Computed values

the aqueous cleavage of the Si-O bond of Si(OH)2F-OSiH3 (a cluster model of SiO2) by H3PO4, 6 further explicit waters, etchant at 1 mol/L, associative path by ωB97M-V/C-PCM//B3LYP-D4 (remark: this method missed its lab check) => Gibbs free energy of the product complex relative to the separated reactants at 25 °C 47.6 kJ mol⁻¹
cleavage of the Mo–O bond by HF in water for the MoO2(OH)-OMoO2OH cluster model of MoO3, 6 added explicit waters, c(etchant) = 1 mol/L, via initial addition of the new group to the metal by r²SCAN-D4/SMD//B3LYP-D4 (remark: this method missed its lab check; includes the metal's uptake of water; the metal may hold too few waters; forms with a further bridge, which can be much lower, were left out) => Gibbs free energy of the product complex relative to the separated reactants at 25 °C -5.7 kJ mol⁻¹
the aqueous cleavage of the Si-Si bond of Si(OH)3-SiH(SiH3)2 (a cluster model of silicon) by HF2⁻, 3 further explicit waters, etchant at 1 mol/L, associative path by r²SCAN-D4/SMD//B3LYP-D4 (remark: this method missed its lab check) => Gibbs free energy of the product complex relative to the separated reactants at 25 °C -101.9 kJ mol⁻¹
H3O⁺-assisted cleavage of the Si–O bond by H3PO4 in water for the Si(OSiH3)F2-OSiH3 cluster model of SiO2, 1 M pre-complexed etchant, +3 explicit H2O, associative route by ωB97M-V/SMD//B3LYP-D4 (remark: this method missed its lab check) => Gibbs free energy of the product complex relative to the separated reactants at 25 °C 48.7 kJ mol⁻¹
aqueous Si-Si bond cleavage of Si(OH)F-Si by OH⁻ plus N(CH3)4⁺, ten-atom silicon cage capped with H, edge site, as on the (100) face (cluster model), 1 M pre-complexed etchant, +3 explicit H2O, associative route by LC-ωPBE-D3(BJ)/SMD//B3LYP-D4 (remark: this method missed its lab check) => Gibbs free energy of the product complex relative to the separated reactants at 25 °C -107.8 kJ mol⁻¹
cleavage of the Al–P bond by HCl in water for the AlCl2(H2O)-PH2 cluster model of AlP, 3 more waters included explicitly, 1 mol dm⁻³ etchant with its components already associated, metal first takes up the new ligand by r²SCAN-D4/SMD//B3LYP-D4 (remark: this method missed its lab check; includes the metal's uptake of water; the metal may hold too few waters) => Gibbs free energy of the product complex relative to the separated reactants at 25 °C -87.6 kJ mol⁻¹
H3PO4-assisted water attack on B(OH)2–OSi(OH)3 with B–O bond rupture in the aqueous phase (molecular model of borosilicate glass), 3 added explicit waters, c(etchant) = 1 mol/L, along the associative path by LC-ωPBE-D3(BJ)/SMD//B3LYP-D4 (remark: this method missed its lab check) => Gibbs free energy of the product complex relative to the separated reactants at 25 °C 25.3 kJ mol⁻¹
NH3-facilitated reaction of water with SiF3-SiH3 (a silicon cluster model) that breaks the Si–Si bond in aqueous solution, 3 added explicit waters, c(etchant) = 1 mol/L, along the associative path by ωB97M-V/SMD//B3LYP-D4 (remark: this method missed its lab check) => Gibbs free energy of the product complex relative to the separated reactants at 25 °C -149.1 kJ mol⁻¹
H3O⁺-mediated Ga–As bond hydrolysis in Ga(OH)2(H2O)–AsH2 (GaAs cluster model) in aqueous solution, with 2 extra water molecules treated explicitly, 1 mol L⁻¹ etchant, via hydrolysis by ωB97M-V/C-PCM//B3LYP-D4 (remark: this method missed its lab check; includes the metal's uptake of water; the metal may hold too few waters) => Gibbs free energy of the product complex relative to the separated reactants at 25 °C -4.3 kJ mol⁻¹
Si-Ge bond breaking by OH⁻(aq) in SiGe modeled as a SiH2(GeH3)-GeH3 cluster, 6 added explicit waters, c(etchant) = 1 mol/L, along the associative path by LC-ωPBE-D3(BJ)/SMD//B3LYP-D4 (remark: this method missed its lab check) => Gibbs free energy of the product complex relative to the separated reactants at 25 °C -51.8 kJ mol⁻¹
NH2O⁻-driven scission of the Si–P bond of SiH2(OH)–PH2, a cluster model of P-doped silicon, in aqueous solution, 3 added explicit waters, c(etchant) = 1 mol/L, along the associative path by LC-ωPBE-D3(BJ)/SMD//B3LYP-D4 (remark: this method missed its lab check) => Gibbs free energy of the product complex relative to the separated reactants at 25 °C -69.9 kJ mol⁻¹
aqueous-phase Si–N bond cleavage by H2O in the silicon nitride model cluster SiF3-NHSi(NH2)3, +3 explicit H2O, pure H2O, associative by LC-ωPBE-D3(BJ)/SMD//B3LYP-D4 (remark: this method missed its lab check) => Gibbs free energy of the product complex relative to the separated reactants at 25 °C -52.9 kJ mol⁻¹
the aqueous cleavage of the Ga-O bond of Ga(OH)F(H2O)-OGa(OH)2(H2O) (a cluster model of Ga2O3) by HF with H3O⁺, 3 further explicit waters, etchant at 1 mol/L, its parts already together, a path on which the metal first binds the new group by PBE0-D3(BJ)/SMD//B3LYP-D4 (remark: this method missed its lab check; includes the metal's uptake of water; the metal may hold too few waters; forms with a further bridge, which can be much lower, were left out) => Gibbs free energy of the product complex relative to the separated reactants at 25 °C -48.6 kJ mol⁻¹
SiF3–OSi(OH)3 + H2O (aqueous Si–O cleavage, SiO2 cluster model), +6 explicit H2O, pure H2O, associative by LC-ωPBE-D3(BJ)/SMD//B3LYP-D4 (remark: this method missed its lab check) => Gibbs free energy of the product complex relative to the separated reactants at 25 °C -2.4 kJ mol⁻¹
cleavage of the In-O bond in In(OH)2(H2O)-OSi(OH)3 (a model cluster for In silicate) by aqueous H3PO4, 3 added explicit waters, c(etchant) = 1 mol/L, via initial addition of the new group to the metal by ωB97M-V/C-PCM//B3LYP-D4 (remark: this method missed its lab check; includes the metal's uptake of water; the metal may hold too few waters; forms with a further bridge, which can be much lower, were left out) => Gibbs free energy of the product complex relative to the separated reactants at 25 °C -71.6 kJ mol⁻¹
Si-O bond rupture in Si(OH)F2-OH by HF accompanied by HCl in aqueous solution, 1 M pre-complexed etchant, +3 explicit H2O, associative route by r²SCAN-D4/SMD//B3LYP-D4 (remark: this method missed its lab check) => Gibbs free energy of the product complex relative to the separated reactants at 25 °C 1.4 kJ mol⁻¹
silicon nitride wet-etch step in which aqueous HF with HCl breaks the Si-N bond of the model cluster Si(NH2)(OH)2-N(SiH3)2, 1 M pre-complexed etchant, +3 explicit H2O, associative route by r²SCAN-D4/SMD//B3LYP-D4 (remark: this method missed its lab check) => Gibbs free energy of the product complex relative to the separated reactants at 25 °C -84.2 kJ mol⁻¹
aqueous cleavage of the Si-Si bond of Si(OH)F-Si on an edge of a ten-atom cage cut from silicon and capped with H, as on a (100) face (a cluster model of silicon) by acid hydrolysis with H3O⁺, 3 added explicit waters, c(etchant) = 1 mol/L, along the associative path by ωB97M-V/SMD//B3LYP-D4 (remark: this method missed its lab check; probably too high, as the hydronium must stay beside the bond) => Gibbs free energy of the product complex relative to the separated reactants at 25 °C -52.4 kJ mol⁻¹
aqueous cleavage of the Si-H bond of Si(CH3)3-H (a cluster model of hydrogen-rich SiC or SiCO) by F⁻, 3 added explicit waters, c(etchant) = 1 mol/L, along the associative path by LC-ωPBE-D3(BJ)/SMD//B3LYP-D4 (remark: this method missed its lab check) => Gibbs free energy of the product complex relative to the separated reactants at 25 °C 12.3 kJ mol⁻¹
SiON wet-etch step in which H3PO4 and H3O⁺ jointly cleave the Si-O bond of the model cluster Si(NH2)(OH)2-OSiH3 in water, 1 M pre-complexed etchant, +3 explicit H2O, associative route by ωB97M-V/SMD//B3LYP-D4 (remark: this method missed its lab check) => Gibbs free energy of the product complex relative to the separated reactants at 25 °C 4.2 kJ mol⁻¹
the aqueous cleavage of the In-N bond of InCl2(H2O)-NHIn(OH)2(H2O) (a cluster model of InN) by HF with H3O⁺, 3 further explicit waters, etchant at 1 mol/L, its parts already together, a path on which the metal first binds the new group by LC-ωPBE-D3(BJ)/SMD//B3LYP-D4 (remark: this method missed its lab check; a structure keeps a stray imaginary mode; includes the metal's uptake of water; the metal may hold too few waters; forms with a further bridge, which can be much lower, were left out) => Gibbs free energy of the product complex relative to the separated reactants at 25 °C -126.8 kJ mol⁻¹
aqueous scission of the Si-Si bond in Si(OH)2-Si by water, assisted by H3PO4, on the edge of a 10-atom silicon cage terminated with H, a cluster model of Si (100), 3 added explicit waters, c(etchant) = 1 mol/L, along the associative path by r²SCAN-D4/SMD//B3LYP-D4 (remark: this method missed its lab check) => Gibbs free energy of the product complex relative to the separated reactants at 25 °C -65.0 kJ mol⁻¹
the aqueous cleavage of the Ge-Ge bond of Ge(GeH3)(OH)2-GeH3 (a cluster model of germanium) by OH⁻, 2 further explicit waters, etchant at 1 mol/L, associative path by ωB97M-V/C-PCM//B3LYP-D4 (remark: this method missed its lab check) => Gibbs free energy of the product complex relative to the separated reactants at 25 °C -12.6 kJ mol⁻¹
Si(OH)F2–OSiH3 + H2O (aqueous Si–O cleavage, SiO2 cluster model), +2 explicit H2O, pure H2O, associative by PBE0-D3(BJ)/SMD//B3LYP-D4 (remark: this method missed its lab check) => Gibbs free energy of the product complex relative to the separated reactants at 25 °C 12.3 kJ mol⁻¹
hydrolytic splitting of the BF2-OSi(OH)3 cluster (borosilicate glass model) at its B-O linkage by H3O⁺ in acidic aqueous solution, 3 added explicit waters, c(etchant) = 1 mol/L, along the associative path by ωB97M-V/SMD//B3LYP-D4 (remark: this method missed its lab check) => Gibbs free energy of the product complex relative to the separated reactants at 25 °C 9.4 kJ mol⁻¹
Sn-O bond cleavage of the Sn silicate cluster model Sn(OH)3-OSi(OH)3 by acid hydrolysis with H3O⁺ in water, with 3 extra water molecules treated explicitly, 1 mol L⁻¹ etchant, via hydrolysis by ωB97M-V/C-PCM//B3LYP-D4 (remark: this method missed its lab check; includes the metal's uptake of water; the metal may hold too few waters; forms with a further bridge, which can be much lower, were left out) => Gibbs free energy of the product complex relative to the separated reactants at 25 °C -25.4 kJ mol⁻¹
Si–N bond cleavage in the silicon nitride cluster model Si(NHSiH3)2(NH2)-NHSiH3 by two HF molecules in aqueous solution, 1 M pre-complexed etchant, +3 explicit H2O, associative route by r²SCAN-D4/SMD//B3LYP-D4 (remark: this method missed its lab check) => Gibbs free energy of the product complex relative to the separated reactants at 25 °C -96.3 kJ mol⁻¹
the aqueous cleavage of the Si-O bond of SiF3-OSiH3 (a cluster model of SiO2) by HF2⁻, 4 further explicit waters, etchant at 1 mol/L, associative path by r²SCAN-D4/SMD//B3LYP-D4 (remark: this method missed its lab check) => Gibbs free energy of the product complex relative to the separated reactants at 25 °C -47.3 kJ mol⁻¹
Si–N bond cleavage in the silicon nitride cluster model Si(NH2)F2-NHSiH3 by two HF molecules in aqueous solution, 1 M pre-complexed etchant, +3 explicit H2O, associative route by LC-ωPBE-D3(BJ)/SMD//B3LYP-D4 (remark: this method missed its lab check) => Gibbs free energy of the product complex relative to the separated reactants at 25 °C -117.9 kJ mol⁻¹
Ti-O bond breaking by HF2⁻(aq) in TiO2 modeled as a Ti(OH)3-OTi(OH)3 cluster, 4 added explicit waters, c(etchant) = 1 mol/L, via initial addition of the new group to the metal by ωB97M-V/C-PCM//B3LYP-D4 (remark: this method missed its lab check; includes the metal's uptake of water; the metal may hold too few waters; forms with a further bridge, which can be much lower, were left out) => Gibbs free energy of the product complex relative to the separated reactants at 25 °C -29.5 kJ mol⁻¹
Si–N bond scission by N(CH3)4⁺/OH⁻ in water for the Si(NH2)2(OH)-NH2 cluster model of silicon nitride, 1 M pre-complexed etchant, +3 explicit H2O, associative route by ωB97M-V/C-PCM//B3LYP-D4 (remark: this method missed its lab check) => Gibbs free energy of the product complex relative to the separated reactants at 25 °C -54.2 kJ mol⁻¹
cleavage of the Si–O bond by H3PO4 in water for the SiF3-OSiH3 cluster model of SiO2, 3 added explicit waters, c(etchant) = 1 mol/L, along the associative path by ωB97M-V/SMD//B3LYP-D4 (remark: this method missed its lab check) => Gibbs free energy of the product complex relative to the separated reactants at 25 °C 25.7 kJ mol⁻¹